trigonal OsAlCoO$_6$ (space group P$\bar{3}$1c) | r2SCAN+U | nearest-neighbour bond length d(Al–O): 1.89 Å | nearest-neighbour bond length d(Os–O): 1.89 Å | nearest-neighbour bond length d(Co–O): 2.09 Å